Computed values

Within PET-OMat-S (machine-learned potential), ZrMnZnCu3 in R3m is found to have a ΔE_mix vs. F-43m ZrMnZn4 and F-43m ZrMnCu4 of -23.64 meV per atom.